Benchmark for 3R-TaS2

Lattice constant a. Calculations give 3.321 Å with r2SCAN+D3(BJ) and 3.3 Å with PBE+D3(BJ). Experiment gives 3.32 Å (3R).

Lattice constant c. Calculations give 18.3 Å with r2SCAN+D3(BJ) and 17.86 Å with PBE+D3(BJ). Measurements give 17.9 Å (3R).